DFT results

| formula | system | method | remark | result |
|---|---|---|---|---|
| cubic zinc-blende Ga₀.₇₅Sc₀.₂₅N with 4.17% of the cations substituted by La | cell and ions relaxed to zero stress, single Ga₃₄Sc₁₂La₂N₄₈ SQS cell | HSE06 on r2SCAN+rVV10 geometries | this method missed its lab check | calculated electronic band gap (counting any defect levels) 3.18 eV |
| polar orthorhombic (Pca21) ZrO₂ with Si on 6.25% of the cation sites | (111)-oriented film at -2% biaxial strain, single Zr₃₀Si₂O₆₄ special quasirandom structure | r2SCAN | not checked against measurements; the polar phase is strongly distorted | calculated electronic band gap (counting any defect levels) 4.39 eV |
| m-HfO₂ (space group P21/c) with uncompensated oxygen vacancies at 3.12% of oxygen sites | clamping: polar-phase (001) plane at +2% biaxial strain, orientation: lowest in energy for this phase, cell: Hf₃₂O₆₂ | PBEsol | not checked against measurements | calculated electronic band gap (counting any defect levels) 1.01 eV |
| polar orthorhombic (Pca21) Hf0.5Zr0.5O2 with Y on 6.25% of the cation sites and compensating vacancies on 1.56% of the O sites | (111) film at +2% biaxial strain, one quasi-random Hf15Zr15Y2O63 cell, uniform polarization reversal with the polar and spacer layers swapping roles | HSE06 on r2SCAN+rVV10 geometries | - | calculated electronic band gap (at the transition state) 5.17 eV |